[HSE06 hybrid DFT] a regular Si atom (as a self-trapping site) near the interface of SiO2 on Si(001) (model 3), 4.1 Å into the amorphous SiO2 from interface 2, at a site bonded to 4 O (remark: one site in one model): M_tot (spin) for charge state 0 = 0.00 μ_B
[r2SCAN meta-GGA] an extra B atom in amorphous TiSi, in one cell, at the highest saddle of the easiest endless path, with nearby atoms Si 1.96, Ti 2.06, Ti 2.21, Ti 2.28, Ti 2.33 Å away, without zero-point energy (remark: not checked against measurements; the chain of hops may not join up in DFT; for H in metallic glasses such barriers are mostly above the measured ones; a learned potential made the glass): Ea for permeation per atom, referenced to α-rhombohedral B = 1.51 eV, activation energy for diffusion Qd = 2.19 eV
[DD-r2SCAN] AlN (aluminum nitride), Zr-B pair (ZrAl–BAl), ground-state configuration in each charge state (remark: not checked against measurements): relaxation volume of the defect with charge -1, electron chemical potential at the VBM = 5.0 Å^3, defect relaxation volume in charge state -1 at EF = E_CBM = -2.0 Å^3, linear strain dependence of the formation energy under in-plane biaxial tension on (001), defect charge -1, Fermi level pinned at the valence band edge = -290 meV/%, lowest slope of formation energy vs. tensile strain among defect orientations, uniaxial stress along [100], charge -1, Fermi level at the valence band maximum = -152 meV/%, upper limit over orientations of the formation energy vs. tensile strain slope, uniaxial stress along [100], charge -1, Fermi energy at the valence band edge = -6 meV/%
[r2SCAN+rVV10] Si(100)-(2×1), with one F on each dimer atom, etch step (*Si)SiF3 + Cl(g) → *Si• + SiClF3(g) (Cl• breaking the last Si-Si back bond; once the site has reacted with 2 F2), 1.18 nm² cell (remark: not checked against measurements; its electronic state is in doubt; without the halogen atom's spin-orbit coupling): reaction energy before product desorption, relative to the separated reactants = -2.85 eV
[PBEsol on rescaled r2SCAN geometries] Ru (ruthenium metal) in P63/mmc, hexagonal, B_i-H_i defect pair, 96-atom host supercell (remark: not checked against measurements): Eb of the most stable configuration found (Eb > 0 for attraction) = 0.020 eV
[r2SCAN meta-GGA] monoclinic zirconium oxide, Zr-site Ir (IrZr), charge state -3 (remark: such values missed their lab check, which had only other elements): initial-state shift in Zr 3d core-electron binding energy (ΔCEBE) from its perfect-crystal value, for a single atom 3.0 Å from the defect center = -0.91 eV, zirconium 3d initial-state core-level shift (CLS) in binding energy with respect to the pristine crystal, for the one atom with the lower value among 2 inequivalent types 3.1 Å from the center of the defect = -0.73 eV, initial-state Zr 3d core-level binding energy shift relative to the pristine crystal for an atom 3.1 Å from the defect center (higher value of 2 inequivalent site types at that distance) = -0.48 eV, initial-state shift in Zr 3d core-electron binding energy (ΔCEBE) from its perfect-crystal value, for a single atom 3.4 Å from the defect center = -0.62 eV, initial-state shift in Zr 3d core-electron binding energy (ΔCEBE) from its perfect-crystal value, for a single atom 3.5 Å from the defect center = -0.73 eV, initial-state shift in Zr 3d core-electron binding energy (ΔCEBE) from its perfect-crystal value, for a single atom 3.7 Å from the defect center = -0.54 eV
[r2SCAN meta-GGA] amorphous In-Ga-Zn-O (In:Ga:Zn = 3:1:1), O atom (bonded to 2 In and 1 Ga; to 1 In, 1 Ga and 1 Zn without the defect; 2.50 Å from the defect) at an O vacancy holding two H (charge 0; as two H on metals; the missing O was bonded to 4 In; nearest metals In at 2.1 Å, In at 2.2 Å, In at 2.4 Å, In at 2.6 Å and In at 3.8 Å) (remark: not checked against measurements; a learned potential made the glass; the structure isn't a minimum in HSE06; with the core hole its sign may differ): O 1s binding energy shift without final-state effects, relative to the O average in the defect-free film = -0.01 eV, O 1s binding energy shift in the initial-state approximation, relative to the same atom without the defect = 0.26 eV
[rev-vdW-DF2] surface reaction CH3CH(a) → CH3(a) + CH(a) on (Sc,Si)-terminated ScSi(010) in the c < a < b axis convention (remark: this method missed its lab check): forward activation barrier from the adsorbed reactant = 0.94 eV
[r2SCAN on r2SCAN+rVV10 geometries] freestanding anatase (I41/amd) TiO2 (101) slab with 6 cation layers, 2×1 cell, bare, 1 Al on Ti sites and 1 F on O sites per 39 Å² cell, dopants in the outermost cation layer (remark: the same calculation in r2SCAN+rVV10 missed its lab check): segregation energy E_seg relative to the slab centre (negative = favourable) = -0.195 eV per Al
[ωB97X-D3(BJ)] pre-reaction complex of the gas-phase protonolysis SnCl2 + HN(CH3)2 → Sn(N(CH3)2)Cl + HCl, singlet spin state: Sn-Cl internuclear distance for the bond broken in going from reactants to products = 2.40 Å, MBO(Sn–Cl) for the bond broken during the reaction = 0.85, H-N internuclear distance for the bond broken in going from reactants to products = 1.02 Å, MBO(H–N) for the bond broken during the reaction = 0.94, separation of the tin and nitrogen atoms between which the reaction forms a bond = 2.33 Å, MBO of the Sn–N bond that forms in the reaction = 0.38
[r2SCAN meta-GGA] NbSi2 (niobium disilicide) in P6222, hexagonal, bound O–vacancy pair, with the vacancy on the Si site,, O coordinated by 1 Si: partial charge on oxygen from Bader analysis = -1.48 e, oxygen atomic volume V from Bader partitioning = 11.3 Å^3
[r2SCAN+rVV10] MgZnSe2 in P-4m2, interstitial N, an ordered alloy (remark: the spin is unsure; a lower state may be missing): N_unpaired (q = +1) = 2, N_unpaired (q = 0) = 1, N_unpaired (q = -1) = 0.0, μ_N in the PAW sphere at defect charge state q = +1 = 0.63 μ_B, μ_N in the PAW sphere at defect charge state q = 0 = 0.49 μ_B
[r2SCAN meta-GGA] In interstitial in a-W50Si20N30, initially placed in the largest voids and relaxed, averaged over sites (remark: a learned potential made the glass): QTAIM charge of In at the saddle point of the hop with the smallest migration barrier = 0.57 e, atomic volume of In from Bader analysis, saddle point of the easiest hop = 16.9 Å^3, magnetic moment of In at the saddle point of the lowest-barrier hop = 0 μ_B, closest-atom distance from In at the transition state of the lowest-barrier diffusion hop = 2.40 Å
[r2SCAN on HSE06 geometries] 3C-SiC in F-43m, Au on Si's site, 3C polytype, charge +2, spin 1/2, about C3v symmetry, nucleus: C with 4 Si at 1.87 to 1.89 Å, 2.93 Å from the atom with the most spin, mean of 3 alike (remark: in a test radical the isotropic part was over 25% off the all-electron value): isotropic ¹³C hyperfine coupling constant = 13.2 MHz, ¹³C anisotropic hyperfine parameter b (A∥ = a + 2b) = 4.26 MHz
[r2SCAN meta-GGA] hexagonal lanthanum(III) oxide, La-site Sc (ScLa), M_tot = 0 μ_B at q = 0, M_tot = 1 μ_B at q = -1 (remark: the host itself traps this carrier about as well; this method missed its lab check): acceptor ionization energy (0/-1) = 4.12 eV, (0/-1) charge transition level below the CBM = 0.11 eV
[r2SCAN meta-GGA] TiSi (titanium monosilicide) in Pnma, orthorhombic, Si-site K (KSi): partial charge on potassium from Bader analysis = 0.41 e, magnetic moment on the K atom = 0 μ_B, trace of the relaxation volume tensor = 14.3 Å^3, minimum K-Ti distance = 2.35 Å, minimum K-Si distance = 2.89 Å
[r2SCAN molecular dynamics] α-Al2O3(0001), clean to start with, with oxygen replaced by 2 fluorine atoms at 5.1 per nm², recoil ejection of AlF from the surface, single trajectory, E_recoil = 16.07 eV, AlF with its bridging ligands kicked collectively along the outward normal, 2 Al–O + 2 Al–F + 1 F–Al bonds to the surface, Al depth 1.70 Å below the top atom, cell area 1.37 nm², 0 K: θ of ejected AlF2 (from the normal, on clearing the surface) = 47 °, lateral kinetic energy of AlF2 as it clears the surface = 0.65 eV, internal (rotational + vibrational) kinetic energy of the ejected AlF2 as it comes clear = 1.06 eV, substrate kinetic energy as AlF2 escapes from the surface = 2.32 eV, maximum atomic displacement in the slab as the AlF2 clears the surface = 1.00 Å
[RPBE//rev-vdW-DF2] bond scission in adsorbed CH3CH2CHC yielding CH3CHCHC* + H* on the Si/Ti-terminated (131) plane of the C54 polymorph of TiSi2 (Miller indices for a < b < c) (remark: not checked against measurements): reaction energy relative to isolated adsorbed species, without coadsorbate interactions = 0.25 eV
[r2SCAN on r2SCAN+rVV10 geometries] pristine Ta(110), surface Ta atom (bonded to H and 10 Ta, and to Si of the adsorbate; level with the adsorbate-free surface's top heavy atom) beside reacted SiH2Cl2 (split into SiH (on Ta), H (on Ta) and 2 × Cl (on Ta)), adsorbed at a surface density of 0.81 × 10¹⁴ per cm² (remark: other products may be lower): net Bader charge of the tantalum atom in the ground state = 0.26 e, Ta Bader charge (core-hole state, incl. hole charge) = -0.51 e
[one-shot HSE06 on r2SCAN+rVV10 orbitals and geometries] a free-standing (001) film of 6 cation layers cut from polar orthorhombic (Pca21) ZrO2, polar axis c, 1×2 cell, with 2 × (OH⁻ added on the positive face and H⁺ added on the negative face), doped with 2 La for Zr and 1 O vacancy per 53 Å² cell, dopants in the outermost cation layer at the polarization's positive face (remark: not checked against measurements): La doping energy ΔE with uptake of La2O3 (hexagonal) and release of ZrO2 (monoclinic) = -0.754 eV per La
[r2SCAN+rVV10] polar orthorhombic (Pca21) ZrO2 with Y on 3.12% of the cation sites, Gd on 3.12% of the cation sites and compensating vacancies on 1.56% of the O sites, stress-free, one quasi-random Zr30YGdO63 cell, uniform polarization reversal through the tetragonal structure (remark: 4f levels left out): volume per cation at the transition state = 34.29 Å^3, calculated band-gap energy (at the transition state) = 4.00 eV
[ωB97M-V//ωB97X-D3(BJ)] gas-phase ligand exchange Rh(Me-amd)(CO)2 + SiH2Cl2 → RhCl(CO)2 + SiH2ClN(C(CH3)(NCH3))(CH3), Me-amd: N,N'-dimethylacetamidinate (remark: not checked against measurements): enthalpy change from reactants to products at 298 K = 58.5 kJ mol⁻¹, free enthalpy of reaction ΔrG at 100 °C and 1 bar = 51.0 kJ mol⁻¹, free enthalpy of reaction ΔrG at 200 °C and 1 bar = 48.8 kJ mol⁻¹, free enthalpy of reaction ΔrG at 300 °C and 1 bar = 46.6 kJ mol⁻¹, free enthalpy of reaction ΔrG at 400 °C and 1 bar = 44.3 kJ mol⁻¹
[r2SCAN meta-GGA] AuAl2 (purple gold) in Fm-3m, cubic, Al-site Nb (NbAl) (remark: not checked against measurements): solution energy of Nb relative to bulk Nb and bulk Al = 1.71 eV
[r2SCAN+rVV10] clean (110) surface of GaP, neutral Be atom on Ga's site, 1.25 nm² supercell (remark: this method missed its lab check): total-energy difference E_surface layer − E_6th layer = -0.08 eV, E(layer 2) − E(layer 6) = 0.06 eV, E(layer 3) − E(layer 6) = -0.04 eV, E_seg(6→4), negative = favourable = -0.03 eV